Calculated properties

Compound	Space group	Method	Result
Li2NiTiO4	P2/m	r²SCAN+U	density 4.27 g cm⁻³; energy above the lowest-energy combination of other phases 38 meV/atom
FeCo5Al4	R-3m	r²SCAN	density 6.68 g cm⁻³; energy above the lowest-energy combination of other phases 27 meV/atom; crystal binding energy relative to isolated atoms 4.72 eV/atom; density of states at the Fermi level 0.44 per eV per atom